DFT results

When (111) cleavage through a layer of substitutional Mn on Co sites in cobalt disilicide (#225) (fluorite prototype, 2.05 Mn/nm² or 1 per 4 primitive cells in the plane, uncharged cell, cleavage between planes with d = 1.53 Å, Si outermost on both fracture surfaces) is calculated with PBEsol on rescaled r2SCAN geometries (remark: not checked against measurements), the rigid ΔW_sep per Mn atom (doped minus pure crystal) is -0.23 eV, the σ_max of the rigid traction–separation curve (estimated at the r²SCAN peak position) is 28.9 GPa and the estimated change in peak cohesive stress (σ_max − σ_max,pure)/σ_max,pure at the r2SCAN peak-traction opening is -1.0 %.